{"compound": "ZrTi3NbN5", "space_group": "#107", "method": "LDA (VWN)", "near-Fermi-level density of states (DOS, window half-width ≈ 0.2 eV) [states/eV per atom]": 0.409}